First-principles data

crystal & symmetry & method & result \\
\hline
CeTaN3 & R3c & DFT (PBEsol) & average fractional linewidth Γ/ω at T = 300 K from the phonon BTE with PBEsol force constants 3.4 %; lattice thermal conductivity along the least conductive direction at 300 K (BTE, PBEsol) 5.38 W/mK; max/min anisotropy ratio of κ$_{lat}$ at 300 K from Boltzmann transport calculations using the PBEsol functional 1.09; lattice thermal conductivity along the most conductive direction at 300 K from the Boltzmann transport equation with PBEsol 5.86 W/mK; thermal-conductivity-weighted median phonon mean free path Λ$_{50}$ at 300 K (Boltzmann transport, PBEsol) 43.5 nm; average lattice thermal conductivity of the isotopically pure crystal at 300 K (BTE, PBEsol) 5.70 W/mK \\
La1 O1 P1 Zn1 & P4/nmm & DFT (PBEsol) & average fractional linewidth Γ/ω at T = 300 K from the phonon BTE with PBEsol force constants 1.9 %; κ$_{L}$ along the lowest-κ$_{L}$ direction (PBEsol, 300 K) 3.72 W/mK; PBEsol lattice thermal conductivity anisotropy κ$_{max}$/κ$_{min}$ at 300 K 2.8; lattice thermal conductivity along the most conductive direction at 300 K from the Boltzmann transport equation with PBEsol 10.50 W/mK; thermal-conductivity-weighted median phonon mean free path Λ$_{50}$ at 300 K (Boltzmann transport, PBEsol) 29.6 nm; average lattice thermal conductivity of the isotopically pure crystal at 300 K (BTE, PBEsol) 8.38 W/mK \\